Calculated properties

orthorhombic ordered AuTe0.5S0.5 (Cmc2_1, #36); GGA-PBEsol; ρ_calc 9.811 g/cm³; mean nearest-neighbour (NN) spacing 2.514 angstrom; length of lattice vector c 8.086 angstrom; avg. 1NN shell distance (Au site) 2.771 angstrom
monoclinic La6Ge2Se3S (C2, #5); r²SCAN; ρ_calc 5.955 g/cm³; mean nearest-neighbour (NN) spacing 3.038 angstrom; lattice parameter a 7.519 angstrom; cell parameter along the b axis 13.03 angstrom; length of lattice vector c 7.517 angstrom; conventional unit cell angle β 109.1 deg
orthorhombic titanium monotelluride (Pnma, #62); r²SCAN; ρ_calc 6.753 g/cm³; mean nearest-neighbour (NN) spacing 2.703 angstrom; lattice parameter a 6.797 angstrom; cell parameter along the b axis 3.780 angstrom; length of lattice vector c 6.717 angstrom; average nearest-neighbor distance at the 6-coordinate Te site 2.837 angstrom
BaGa2Po4 (I422); r²SCAN; ρ_calc 6.889 g/cm³; mean nearest-neighbour (NN) spacing 2.882 angstrom; lattice parameter a 8.797 angstrom; length of lattice vector c 6.932 angstrom; average distance from Ga to its 4 nearest neighbors 2.747 angstrom
CrMo2Ir6Zn3 (Cmmm); r²SCAN; ρ_calc 15.83 g/cm³; mean nearest-neighbour (NN) spacing 2.633 angstrom; lattice parameter a 3.948 angstrom; cell parameter along the b axis 11.85 angstrom; length of lattice vector c 7.147 angstrom; average distance from Mo to its 12 nearest neighbors 2.717 angstrom
cubic Mg6TiO8 (Fm-3m, #225), +1.5% uniaxial strain parallel to [001]; HSE; ρ_calc 3.550 g/cm³; mean nearest-neighbour (NN) spacing 2.028 angstrom; smallest first-neighbour distance of oxygen 1.943 angstrom; maximum first-shell bond length around oxygen 2.143 angstrom; ⟨ε_⊥⟩ -0.386 %
hexagonal NbIrGa (P-62m, #189); r²SCAN; ρ_calc 12.70 g/cm³; mean nearest-neighbour (NN) spacing 2.663 angstrom; lattice parameter a 7.433 angstrom; length of lattice vector c 2.911 angstrom; average nearest-neighbor distance at the 12-coordinate Ga site 2.811 angstrom
rhombohedral RbBiIn2Cl6 (R3, #146); GGA-PBEsol; ρ_calc 3.536 g/cm³; mean nearest-neighbour (NN) spacing 2.843 angstrom; lattice parameter a 7.797 angstrom; length of lattice vector c 19.72 angstrom; average nearest-neighbor distance at the 6-coordinate Bi site 2.720 angstrom
monoclinic RbKAuSb (P2_1/m, #11); r²SCAN; ρ_calc 5.134 g/cm³; mean nearest-neighbour (NN) spacing 3.128 angstrom; lattice parameter a 6.394 angstrom; cell parameter along the b axis 6.730 angstrom; length of lattice vector c 7.002 angstrom; conventional unit cell angle β 107.9 deg
orthorhombic Ta3W6NbNi2 (Immm, #71); r²SCAN; ρ_calc 16.32 g/cm³; mean nearest-neighbour (NN) spacing 2.689 angstrom; lattice parameter a 4.430 angstrom; cell parameter along the b axis 8.874 angstrom; length of lattice vector c 9.608 angstrom; average nearest-neighbor distance at the 8-coordinate Ni site 2.722 angstrom
cubic WAl (Fd-3m, #227); GGA-PBEsol; ρ_calc 11.73 g/cm³; mean nearest-neighbour (NN) spacing 2.686 angstrom; lattice parameter a 6.203 angstrom; shortest interatomic distance involving W 2.686 angstrom
tetragonal TaRh4Al5 (P4/mmm, #123); r²SCAN; ρ_calc 8.709 g/cm³; mean nearest-neighbour (NN) spacing 2.597 angstrom; lattice parameter a 2.953 angstrom; length of lattice vector c 15.91 angstrom; average nearest-neighbor distance at the 8-coordinate Rh site 2.571 angstrom
rhombohedral barium cyanamide (R-3m, #166); r²SCAN; ρ_calc 3.603 g/cm³; mean nearest-neighbour (NN) spacing 1.629 angstrom; lattice parameter a 4.299 angstrom; length of lattice vector c 15.32 angstrom; average nearest-neighbor distance at the 6-coordinate Ba site 2.811 angstrom; vs experimental value: BaCN2 (orthorhombic, Pn21a or Pnma): density 3.11 g/cm³ (single crystal, X-ray density, X-ray diffraction)
rhombohedral NiCr2SnO6 (R3, #146); r²SCAN; ρ_calc 6.060 g/cm³; mean nearest-neighbour (NN) spacing 1.984 angstrom; lattice parameter a 5.106 angstrom; length of lattice vector c 13.74 angstrom; average nearest-neighbor distance at the 6-coordinate Ni site 2.078 angstrom
Cd2Zn3O5 (R3m); HSE; ρ_calc 6.131 g/cm³; mean nearest-neighbour (NN) spacing 2.007 angstrom; lattice parameter a 3.348 angstrom; length of lattice vector c 41.93 angstrom; average nearest-neighbor distance at the 4-coordinate Cd site 2.160 angstrom
SnHg3Se2Te2 (Fmm2); r²SCAN; ρ_calc 8.674 g/cm³; mean nearest-neighbour (NN) spacing 2.857 angstrom; lattice parameter a 8.446 angstrom; cell parameter along the b axis 11.93 angstrom; length of lattice vector c 8.615 angstrom; average nearest-neighbor distance at the 6-coordinate Hg site 3.002 angstrom